First-principles data

ZnSnN2 [Cm] / r²SCAN+rVV10 (remark: doubtful: it includes the strain energy of another functional's geometry) / E − E(Pna21 ordering) 121.4 meV per atom